HSE run on InGa3AlSb5 (010) surface (space group No. 8), 4.4 Å thin film finished: electron affinity = 3.63 eV
HISS+SOC run on GaSBr (space group No. 31), two-dimensional crystal, 1-layer-thick film finished: electron affinity = 3.71 eV